We ran GGA-PBEsol on BaTiO3 in Amm2 (+1.5% biaxial strain in the (010) plane, other dimensions held) and found that its E(ε) − E(0) is 5.516 meV atom⁻¹ and its half-trace of the in-plane stress tensor (compression negative) is 4.838 GPa.

We ran rev-vdW-DF2 on CuGeSb2Te5 in P3m1 and found that its electronic DOS in a window of about ±0.2 eV centered on the Fermi energy is 0.466 states/eV per atom.

We ran r²SCAN on BaCa2Ti3O9 in #65 (at 4.5 GPa) and found that its maximum distance from O to its first-shell neighbors is 1.956 Å and its relative volume change is -2.246 %.

When AuSn8Sb in C222 is calculated with r²SCAN, the formation energy per atom is 0.1 eV atom⁻¹.